[GGA-PBEsol] Sc-Mn-Fe-Au compound Sc2MnFeAu8 (I4/mmm, tetragonal): energy of mixing from ScMnAu4 and ScFeAu4 in the P4/mmm structure = 1.363 meV/atom, Poisson's ratio (Hill average) = 0.378, longitudinal speed of sound in a polycrystal = 3.697 km/s, transverse speed of sound in a polycrystal = 1.640 km/s, elastic Debye temperature = 214.9 K